We ran PBEsol+DMFT on the intermetallic MnPtCuAl(1 1 0) surface (#216) (8.5 Å film) and found that its largest lasting moment of a d shell in the paramagnet is 3.868 μB and its largest instantaneous moment of a d shell is 3.956 μB.

When a sheet of ScOI (C2/m) (1 layer) is calculated with r2SCAN+D3(BJ), the electron effective mass is 1.18 electron masses.